Simulation summary

formula; space group; theory; result
melilite-type Na2ZnV2O7; -; r2SCAN; "m_n* parallel to the (001) plane 15 m_e; electron m* (∥ c) 20 m_e"
LaAuGa2; No. 63; r2SCAN; "plasma energy ħω_p 3.28 eV; rms band velocity at the Fermi level 5.95 ×10⁵ m/s; resistivity–mean free path product (ρλ) 29.9 ×10⁻¹⁶ Ω m²; minimum plasma frequency 3.06 eV; plasma frequency along the direction where it is highest 3.52 eV; best-axis ρλ 27.5 ×10⁻¹⁶ Ω m²"
SrIrPdGaSn; No. 129; r2SCAN; "mean Sr Bader volume 18.5 Å^3; mean Ir Bader volume 27.4 Å^3; mean Pd Bader volume 22.6 Å^3; mean Ga Bader volume 15.1 Å^3; mean Sn Bader volume 22.6 Å^3"
CsThTe2Br; No. 11; r2SCAN+rVV10; "Te 5s-band center vs. VBM (occupied states) -9.70 eV; occupation n_5p per Te atom 4.6; Te 5p-band center vs. VBM (occupied states) -1.20 eV; occupation n_4p per Br atom 5.4; Br 4p-band center vs. VBM (occupied states) -2.64 eV"
Ba2RhBi6; No. 164; r2SCAN+rVV10; "zz component of the Ba electric-field-gradient tensor in its principal axis system 2.53 ×10²¹ V/m²; electric field gradient asymmetry η at the barium nucleus 0.00; unsigned quadrupole coupling constant (QCC) of Ba 14.5 MHz; highest zero-field quadrupole resonance frequency of the Ba nuclei 7.23 MHz; zz component of the Rh electric-field-gradient tensor in its principal axis system -3.60 ×10²¹ V/m²; electric field gradient asymmetry η at the rhodium nucleus 0.00"
ScZrTi; No. 164; r2SCAN; electron count per formula unit in the interstitial region 0.32
AgAsSe; No. 62; r2SCAN+rVV10; density of states at the Fermi level 0.076 per eV per atom
BaSr2Cu2; No. 127; r2SCAN; "ratio of absorption cross-section to particle volume for a small sphere suspended in water at wavelengths of 400 to 700 nm 34 μm²/μm³; ratio of absorption cross-section to particle volume for a small sphere suspended in water at wavelengths of 700 to 1350 nm 7.3 μm²/μm³"
C12H12CdI2N6; P-1; r2SCAN+rVV10; "a-axis hole mass m_h,a 0.28 m_e; hole effective mass m_h* at 21° to the [01−1] axis 33 m_e"
Sr2Ni4SnAs3; P-4m2; r2SCAN; "CIELAB lightness 71; a* value 4; b* 19; CIELAB chroma 19"
La2RhPd3In2; No. 156; r2SCAN; "interband contribution to ε_2 at 0.5 eV 91; interband contribution to ε_2 at 0.75 eV 42; interband contribution to ε_2 at 1 eV 25; interband contribution to ε_2 at 1.25 eV 18; interband contribution to ε_2 at 1.5 eV 16; interband contribution to ε_2 at 2 eV 10"
SrZnSb2; No. 139; r2SCAN+rVV10; "reflectance at 450 nm 46 %; reflectance at 550 nm 31 %; reflectance at 633 nm 26 %; reflectance at 650 nm 26 %"
Mg2Rh5GaSi2; No. 127; r2SCAN; "elastic stiffness constant C11 243 GPa; elastic stiffness constant C12 113 GPa; elastic stiffness constant C13 157 GPa; elastic stiffness constant C33 221 GPa; elastic stiffness constant C44 79.8 GPa; elastic stiffness constant C66 87.9 GPa"
C13H12N2O5; No. 2; r2SCAN+rVV10; calculated energy gap 1.6 eV
TiPtSi; Pnma; r2SCAN; density of states at the Fermi level 0.14 per eV per atom
Rb2Dy2US6; C2/m; r2SCAN+rVV10; "m_e* (DOS) 13 m_e; conduction-band effective DOS at 300 K 1.2e+21 cm^-3; CB1–CB2 separation within the CBM spin channel 0.20 eV; hole density-of-states effective mass 22 m_e; valence-band effective DOS at 300 K 2.6e+21 cm^-3; energy offset ΔE to the next same-spin valence band 0.01 eV"